Computed values

α-cristobalite SiO2(101) slab bearing 4.9 NH2 groups per square nanometer of surface, reaction N-H* + Sn(NMe2)4 → N-Sn(NMe2)3* + HNMe2 (first ligand exchange), 1.63 nm² surface cell | transition-state theory on ωB97M-V//r2SCAN+rVV10 (remark: r2SCAN+rVV10 missed its lab check on barriers; the surface is metastable, as it has a lower form) | lg(k/s⁻¹), adsorbed state → TS, at 100 °C: 3.4 | lg(k/s⁻¹), adsorbed state → TS, at 200 °C: 5.4 | lg(k/s⁻¹), adsorbed state → TS, at 300 °C: 6.7 | lg(k/s⁻¹), adsorbed state → TS, at 400 °C: 7.6